## reactant complex of the gas-phase protolysis Rh(acac)(cod) + H2O2 → Rh(OOH)(cod) + Hacac, singlet; Hacac: acetylacetone (enol), acac: acetylacetonate, cod: 1,5-cyclooctadiene
ωB97X-D3(BJ) results
scissile Rh–O bond distance: 2.05 Å
rhodium-oxygen bond order from Mayer analysis for the bond that the reaction breaks: 0.61
scissile H–O bond distance: 0.99 Å
hydrogen-oxygen bond order from Mayer analysis for the bond that the reaction breaks: 0.93
Rh-O internuclear distance for the bond formed in going from reactants to products: 4.16 Å
Mayer bond index of the Rh-O bond that the reaction creates: 0.00